DFT results

According to rev-vdW-DF2 with spin-orbit coupling, a 6-layer stack of WSe2 in AbA BcB CaC BcB AbA BcB stacking (sites lettered from the bottom, anions in capitals) (remark: not checked against measurements) has an electrostatic potential offset of layer 2 relative to layer 1 (averaged over each layer's atoms, layers labelled from the bottom) of -42.5 mV, an electrostatic potential offset of layer 3 relative to layer 2 (averaged over each layer's atoms, layers labelled from the bottom) of -50.9 mV, an electrostatic potential offset of layer 4 relative to layer 3 (averaged over each layer's atoms, layers labelled from the bottom) of 50.9 mV, an electrostatic potential offset of layer 5 relative to layer 4 (averaged over each layer's atoms, layers labelled from the bottom) of 51.6 mV and an electrostatic potential offset of layer 6 relative to layer 5 (averaged over each layer's atoms, layers labelled from the bottom) of -60.0 mV.
According to r²SCAN+rVV10, a 4-layer GaSe stack with AbbA BaaB AbbA BaaB stacking (stacking listed bottom to top, anions in uppercase) (remark: not checked against measurements) has an electrostatic potential offset of layer 2 relative to layer 1 (averaged over each layer's atoms, layers labelled from the bottom) of 7.6 mV, an interlayer charge transfer (electrons moving from layer 1 up to layer 2) of -0.04 ×10¹² cm⁻², an electrostatic potential offset of layer 3 relative to layer 2 (averaged over each layer's atoms, layers labelled from the bottom) of 0.0 mV, an interlayer charge transfer (electrons moving from layer 2 up to layer 3) of 0.00 ×10¹² cm⁻², an electrostatic potential offset of layer 4 relative to layer 3 (averaged over each layer's atoms, layers labelled from the bottom) of -7.6 mV and an interlayer charge transfer (electrons moving from layer 3 up to layer 4) of 0.04 ×10¹² cm⁻².
According to r²SCAN+rVV10, 4-layer GaS in the AbbA-BaaB-AccA-CaaC stacking order (stacking listed bottom to top, anions in uppercase) (remark: not checked against measurements) has an electrostatic potential offset of layer 2 relative to layer 1 (averaged over each layer's atoms, layers labelled from the bottom) of 6.2 mV, an interlayer charge transfer (electrons moving from layer 1 up to layer 2) of -0.03 ×10¹² cm⁻², an electrostatic potential offset of layer 3 relative to layer 2 (averaged over each layer's atoms, layers labelled from the bottom) of -10.8 mV, an interlayer charge transfer (electrons moving from layer 2 up to layer 3) of 0.52 ×10¹² cm⁻², an electrostatic potential offset of layer 4 relative to layer 3 (averaged over each layer's atoms, layers labelled from the bottom) of -5.8 mV and an interlayer charge transfer (electrons moving from layer 3 up to layer 4) of 0.02 ×10¹² cm⁻².